First-principles data

compound & space group & case & theory & remark & result & observed \\
\hline
GeSc$_{4}$Te$_{7}$ & No. 164 & point defect As$_\text{Te}$ (site 4 of 4), 1/21 substitution & SevenNet-0 (machine-learned potential) & doubtful: it includes the strain energy of another functional's geometry & substitution energy E$_{sub}$ 0.5 eV & - \\
NaO4I & C2/c & F substituting for O, 1 in 16 & PBEsol+D3(BJ) & - & total magnetic moment per cell 1 Bohr magnetons; largest single-site spin moment (m$_{max}$) 0.155 Bohr magnetons & - \\
β-zirconium monosilicide & No. 63 & - & PET-MAD-S 1.6 (machine-learned potential) & - & formation energy -1.0 eV/atom & ZrSi (phase not stated): formation enthalpy = -147.8 kJ/mol \\
K2TaNbO6 & P4/mmm & - & HSE06@PBE & - & theoretical max. energy gap near E$_{F}$ 3.426 eV; theoretical energy gap between occupied and unoccupied states 3.426 eV & KTa0.5Nb0.5O3 (alloy): band gap = 3.6 eV \\
(100) ordered Sn$_{0.5}$Ge$_{0.5}$O$_{2}$ surface & No. 113 & 9.2-Å-thick slab & DFT (PBEsol) & - & EA 6.4 eV & - \\
AgAl$_{3}$Cu & No. 156 & - & PET-MAD-S 1.6 (machine-learned potential) & without LO-TO splitting & highest-frequency Γ mode without LO–TO splitting 332 cm-1 & - \\
(110) rock-salt aluminum nitride surface & - & 21.5-Å-thick slab & MEAM (force field) & - & surface energy per unit area 2.7 J m-2 & - \\
(100) Co$_{2}$Si$_{2}$TaTi surface & No. 31 & 3.6-Å-thick slab & DFT (PBEsol) & - & average nearest-neighbor distance 2.311 angstrom; film thickness measured between the outermost atomic centers 2.261 angstrom; shortest interatomic distance 2.221 angstrom & - \\
TaTiRu2 & - & (110) film, about 9 Å thick, with Al for the outermost Ru & DFT (PBE) & - & theoretical energy band gap 0.0 eV & - \\
Ti2HfCN2 & Cm & neutral N vacancy (next to 3 Hf and 3 Ti), under -1.5% of biaxial strain in the (11-20) plane, 24-atom cell, from the pure elements & DFT-LDA & doubtful: it includes the strain energy of another functional's geometry & energy of formation 3.5 eV & - \\
ordered Hf$_{0.4}$Zr$_{0.6}$N & No. 166 & point defect O$_\text{N}$ (site 3 of 3), 6.67% O-doped & DFT (PBEsol) & - & unit-cell edge length a 3.200 angstrom; unit-cell parameter c 39.38 angstrom; ⟨d⟩ from the doped site to its 6 NNs 2.336 angstrom; volume change per atom 0.064 % & - \\
AlGaCl6 & C2 & - & r2SCAN meta-GGA & - & theoretical lowest direct bandgap 4.280 eV & - \\
CrB & Cmcm & P substituting for B, 1 in 12 & AM05 & - & average DOS within approximately ±0.4 eV of the Fermi level 0.696 states/eV per atom & - \\
Ti3CN2 & P-3m1 & (10-10) surface, 10.4 Å film & DFT (PBE) & - & vacuum work function 3.8 eV & - \\
Cd$_{3}$MgTe$_{5}$Zn & No. 8 & point defect V$_\text{Cd}^{0}$ (site 2 of 3), 30-atom simulation cell & DFT (PBEsol) & - & mean radial displacement of the defect's first coordination shell (positive outward) -0.303 angstrom; largest displacement of a host atom 0.337 angstrom & - \\
F$_{6}$GaSc & No. 148 & - & DFT (PBE) & - & crystallographic density D$_{x}$ 3.240 g/cm³; average nearest-neighbor distance 1.946 angstrom; unit-cell edge length a 5.439 angstrom; mean bond length at the Sc site for 6-fold coordination 2.029 angstrom & - \\
chalcopyrite-type zinc silicon phosphide & - & - & MACE-MPA-0 (machine-learned potential) & - & elastic constant C$_{44}$ 57.35 GPa & - \\
CHf$_{2}$N$_{2}$Ti & No. 164 & point defect Sn$_\text{Ti}$, 1/4 substitution & DFT (PBE) & - & average DOS within approximately ±0.4 eV of the Fermi level 0.361 states/eV per atom & - \\
clinopyroxene magnesium metagermanate & No. 15 & - & r2SCAN meta-GGA & doubtful: it includes the strain energy of another functional's geometry & formation energy -2.4 eV/atom & MgGeO3 (phase not stated): formation enthalpy = -1208.3 kJ/mol (298 K) \\
ordered Ge$_{0.25}$Si$_{0.75}$O$_{2}$ & No. 5 & point defect Ag$_\text{Si}$ (site 2 of 2), 1/6 substitution & SevenNet-l3i5 (machine-learned potential) & - & substitution energy E$_{sub}$ 10.9 eV & - \\
Al$_{4}$C$_{5}$Zr$_{2}$ & No. 166 & - & DFT (PBEsol) & - & unit-cell edge length a 3.331 angstrom; unit-cell parameter c 40.83 angstrom; crystallographic density D$_{x}$ 4.449 g/cm³; average nearest-neighbor distance 2.086 angstrom; mean bond length at the Zr site for 6-fold coordination 2.357 angstrom & - \\
(100) O$_{6}$SnSr$_{2}$Ti surface & No. 87 & 11.3-Å-thick slab & WC & - & theoretical lowest direct bandgap 2.608 eV & - \\
Ge$_{2}$HfSc$_{2}$Sr & No. 107 & - & SevenNet-l3i5 (machine-learned potential) & - & bulk modulus K 63 GPa & - \\
(11$\bar{2}$0) ordered AlP$_{0.5}$As$_{0.5}$ surface & No. 160 & 5.9-Å-thick slab & DFT (PBEsol) & - & EA 5.2 eV & - \\